- VNdGe3 in P63/mmc, No. 194: r²SCAN nearest-neighbour Ge–Ge distance 2.54 Å, minimum vanadium–germanium bond distance d_min 2.56 Å, minimum neodymium–germanium bond distance d_min 3.12 Å
- Sc8P3Se4S in R-3m, No. 166: r²SCAN minimum scandium–phosphorus bond distance d_min 2.59 Å, minimum scandium–sulfur bond distance d_min 2.63 Å, minimum scandium–selenium bond distance d_min 2.76 Å
- Rb6I3BrCl2 in C2/m, No. 12: r2SCAN+rVV10 minimum rubidium–chlorine bond distance d_min 3.34 Å, minimum rubidium–bromine bond distance d_min 3.42 Å, minimum rubidium–iodine bond distance d_min 3.57 Å
- AgCu4Mg5 in P4/mmm, No. 123: r²SCAN minimum magnesium–copper bond distance d_min 2.70 Å, minimum magnesium–silver bond distance d_min 2.86 Å
- Np3MgK2O12 in C2/m, No. 12: r²SCAN minimum neptunium–oxygen bond distance d_min 1.85 Å, minimum magnesium–oxygen bond distance d_min 2.04 Å, minimum potassium–oxygen bond distance d_min 2.83 Å
- Y3AsTe2 in Immm: r2SCAN+rVV10 minimum yttrium–arsenic bond distance d_min 2.82 Å, minimum yttrium–tellurium bond distance d_min 3.03 Å
- TlRuP2O8 in R-3, No. 148: r²SCAN minimum phosphorus–oxygen bond distance d_min 1.49 Å, minimum ruthenium–oxygen bond distance d_min 1.93 Å, minimum thallium–oxygen bond distance d_min 2.98 Å
- ZnFe4V3 in R-3m, No. 166: r²SCAN minimum vanadium–iron bond distance d_min 2.46 Å, minimum iron–zinc bond distance d_min 2.57 Å
- C12H6N2S3 in P-1, No. 2: r2SCAN+rVV10 minimum carbon–hydrogen bond distance d_min 1.08 Å, minimum carbon–nitrogen bond distance d_min 1.31 Å, nearest-neighbour C–C distance 1.37 Å, minimum carbon–sulfur bond distance d_min 1.71 Å
- MgPt4Zn2Ge in P4/mmm: r²SCAN minimum platinum–germanium bond distance d_min 2.66 Å, minimum platinum–zinc bond distance d_min 2.66 Å, minimum magnesium–platinum bond distance d_min 2.76 Å
- Y6CaS8 in Fm-3m, No. 225: r²SCAN minimum yttrium–sulfur bond distance d_min 2.76 Å, minimum calcium–sulfur bond distance d_min 2.77 Å
- ZnCuY2 in P4/mmm, No. 123: r²SCAN minimum yttrium–copper bond distance d_min 3.01 Å, minimum yttrium–zinc bond distance d_min 3.07 Å
- PtIrFeTa in Pmmm, No. 47: r²SCAN minimum iron–platinum bond distance d_min 2.72 Å, minimum tantalum–iridium bond distance d_min 2.72 Å
- TiZrSi in P4/nmm, No. 129: r²SCAN minimum titanium–silicon bond distance d_min 2.69 Å, minimum zirconium–silicon bond distance d_min 2.79 Å
- TcK2I4Br2 in C2/m, No. 12: r2SCAN+rVV10 minimum technetium–bromine bond distance d_min 2.52 Å, minimum technetium–iodine bond distance d_min 2.73 Å, minimum potassium–bromine bond distance d_min 3.39 Å
- PdBa2SbO6 in Fm-3m, No. 225: r²SCAN minimum antimony–oxygen bond distance d_min 2.01 Å, minimum palladium–oxygen bond distance d_min 2.09 Å, minimum barium–oxygen bond distance d_min 2.90 Å
- CaIn2Bi2 in Cmcm: r2SCAN+rVV10 nearest-neighbour Bi–Bi distance 3.23 Å, nearest-neighbour In–In distance 3.23 Å, minimum indium–bismuth bond distance d_min 3.25 Å, minimum calcium–bismuth bond distance d_min 3.30 Å
- BiInSc6 in P4/mmm, No. 123: r²SCAN minimum scandium–indium bond distance d_min 3.18 Å, nearest-neighbour Sc–Sc distance 3.18 Å, minimum scandium–bismuth bond distance d_min 3.22 Å
- Lu2CaK7B15O30 in R32, No. 155: r²SCAN minimum boron–oxygen bond distance d_min 1.33 Å, minimum lutetium–oxygen bond distance d_min 2.16 Å, minimum calcium–oxygen bond distance d_min 2.36 Å, minimum potassium–oxygen bond distance d_min 2.71 Å
- NpAgRbS3 in Cmcm, No. 63: r2SCAN+rVV10 minimum silver–sulfur bond distance d_min 2.47 Å, minimum neptunium–sulfur bond distance d_min 2.74 Å, minimum rubidium–sulfur bond distance d_min 3.31 Å
- CsAsBrF3 in P-1, No. 2: r²SCAN minimum arsenic–fluorine bond distance d_min 1.76 Å, minimum arsenic–bromine bond distance d_min 3.04 Å, minimum cesium–fluorine bond distance d_min 3.11 Å
- InPt12Mg3 in P4/mmm, No. 123: r²SCAN minimum magnesium–platinum bond distance d_min 2.77 Å, nearest-neighbour Pt–Pt distance 2.77 Å, minimum platinum–indium bond distance d_min 2.79 Å
- HfZr4Rh in C2/m: r²SCAN minimum zirconium–rhodium bond distance d_min 2.67 Å, nearest-neighbour Zr–Zr distance 2.88 Å, minimum hafnium–rhodium bond distance d_min 2.98 Å
- CaNpZrO6 in P-31c: r2SCAN+U minimum neptunium–oxygen bond distance d_min 2.07 Å, minimum zirconium–oxygen bond distance d_min 2.11 Å, minimum calcium–oxygen bond distance d_min 2.42 Å
- SnAl3Sr4 in Pmm2, No. 25: r²SCAN nearest-neighbour Al–Al distance 2.65 Å, minimum aluminum–tin bond distance d_min 2.81 Å, minimum strontium–aluminum bond distance d_min 3.42 Å, minimum strontium–tin bond distance d_min 3.47 Å
- IrCd2Li3O6 in C2/m, No. 12: r²SCAN minimum iridium–oxygen bond distance d_min 1.98 Å, minimum lithium–oxygen bond distance d_min 2.00 Å, minimum cadmium–oxygen bond distance d_min 2.31 Å
- Pt2PdFe in R3m, No. 160: r²SCAN minimum iron–platinum bond distance d_min 2.62 Å, nearest-neighbour Pd–Pd distance 2.75 Å
- Ga2Al2Sn in I4/mmm: r²SCAN nearest-neighbour Ga–Ga distance 2.44 Å, minimum gallium–aluminum bond distance d_min 2.62 Å, minimum gallium–tin bond distance d_min 3.24 Å
- Tl6AtBr5 in C2/m, No. 12: r2SCAN+rVV10 minimum thallium–bromine bond distance d_min 3.22 Å, minimum thallium–astatine bond distance d_min 3.46 Å
- Bi2In5Te in Cm, No. 8: r2SCAN+rVV10 minimum indium–tellurium bond distance d_min 3.04 Å, nearest-neighbour In–In distance 3.06 Å, minimum indium–bismuth bond distance d_min 3.09 Å
- Rh3Ti2Ca in P4/mmm, No. 123: r²SCAN minimum titanium–rhodium bond distance d_min 2.56 Å, nearest-neighbour Ca–Ca distance 3.09 Å
- Cs6Au3Br2Cl in C2/m: r2SCAN+rVV10 minimum cesium–chlorine bond distance d_min 3.49 Å, minimum cesium–gold bond distance d_min 3.56 Å, minimum cesium–bromine bond distance d_min 3.58 Å